Calculations on Mo on Al's site near the interface of amorphous Al2O3 on amorphous InGaZnO4 (0.6 Å into the amorphous Al2O3 from interface 2, at a site bonded to 4 O) with hybrid DFT (HSE06) (remark: one site in one model) yield a total spin magnetisation in charge state +1 of 2 Bohr magnetons, a closest-neighbor bond length of the Mo atom, to O, charge state +1 of 1.837 Å, a partial charge of the molybdenum atom from intrinsic atomic orbitals, charge state +1 of 1.59 e and a Hirshfeld spin on the main spin-bearing atom, Mo, q = +1 of 1.54 Bohr magnetons.

With DD-PBE0 on HSE06 geometries, we obtain for Ag replacing Ti (Ag_Ti) in tetragonal strontium titanium oxide in I4/mcm, No. 140 (charge -2, spin 1/2, about Ci symmetry, nucleus: Ti with 6 O at 1.84 to 2.01 Å, 3.89 Å from the atom with the most spin, mean of 2 alike) (remark: hardly checked against measurements for such a metal; some of the distortion may be the host's own) a ⁴⁷Ti Fermi contact term a_iso of -9.71 MHz and an A_dip(⁴⁷Ti) (A∥ = A_iso + 2A_dip) of -1.68 MHz.

With PBE0-D3(BJ)/SMD//B3LYP-D4, we obtain for the aqueous oxidation of the Si-H bond of Si(GeH3)(SiH3)2-H (a cluster model of SiGe) by peracetic acid (3 further explicit waters, etchant at 1 mol/L, one-step oxidation) (remark: this method missed its lab check) a ΔG‡ (separated-reactant reference), Si-O and H-O formation with Si-H and O-O rupture and H transfer, 25 °C of 125.2 kJ/mol.

With transition-state theory on RPBE with r2SCAN+rVV10's prefactor, we obtain for a single zirconium adatom at a close-packed step of Ir(100) (remark: the same calculation in r2SCAN+rVV10 missed its lab check on barriers; the prefactor is assumed, and may be tenfold off) a single-path rate of adatom descent at the step via atomic exchange at 25 °C of 1.2e-11 s⁻¹, a single-path rate of adatom descent at the step via atomic exchange at 100 °C of 5.9e-07 s⁻¹, a single-path rate of adatom descent at the step via atomic exchange at 250 °C of 0.13 s⁻¹ and a single-path rate of adatom descent at the step via atomic exchange at 400 °C of 120 s⁻¹.

Calculations on the Be–Cl complex (Be_Si–Cl_C) in 4H-carborundum (in its lowest form at each charge) with DD-r2SCAN (remark: not checked against measurements) yield a relaxation volume of the defect with charge 0 of 8.2 Å3, a slope of the defect formation energy versus biaxial strain in the (001) plane (tensile positive) for charge state 0 of -228 meV/%, a minimum ∂E_form/∂ε over orientations, uniaxial tension along [100] with lateral relaxation, charge state 0 of -100 meV/% and a strain derivative of the defect formation energy for uniaxial stress along [100] (tensile strain positive), charge state 0, maximum over defect orientations of -76 meV/%.

With transition-state theory with Eckart tunneling on r2SCAN-D4//ωB97X-D3(BJ), we obtain for the gas-phase silylation SiH2I2 + SiH2Cl2 → SiHCl2SiHI2 + H2 (remark: not checked against measurements) a log10 k at 100 °C (high-pressure limit, k in cm³ molecule⁻¹ s⁻¹) of -47.4, a log10 k at 200 °C (high-pressure limit, k in cm³ molecule⁻¹ s⁻¹) of -40.6, a log10 k at 300 °C (high-pressure limit, k in cm³ molecule⁻¹ s⁻¹) of -36.1 and a log10 k at 400 °C (high-pressure limit, k in cm³ molecule⁻¹ s⁻¹) of -32.9.

With r2SCAN+rVV10//rev-vdW-DF2, we obtain for the reaction [CH3][N]1[SiH2]2[N]([CH3])[C]12[CH3]* → cyclo[C(CH3)(NCH3)N(CH3)SiH2]* on Ni/Si-terminated NiSi(010) (axes b < a < c) (remark: the same calculation in rev-vdW-DF2 missed its lab check; a bond is so stretched that an adsorbate may be little more than its pieces; further bonds break past the saddle; the top lies below the separated reactants or products) an activation barrier relative to the adsorbed reactant of 0.33 eV.

With DFT (r2SCAN), we obtain for a Ga atom (bonded to 5 O; 3.90 Å from the defect) at an O vacancy holding one H (charge +1; as H on metal; the missing O was bonded to 2 Ga and 1 Zn; nearest metals Zn at 1.9 Å, Ga at 2.0 Å, Ga at 2.4 Å, Zn at 3.2 Å and Ga at 3.3 Å) in amorphous oxide of Ga and Zn in the atomic ratio 1:2 (remark: such values missed their lab check; a learned potential made the glass) a ⁷¹Ga C_Q of -20.0 MHz and a quadrupolar asymmetry of 0.49.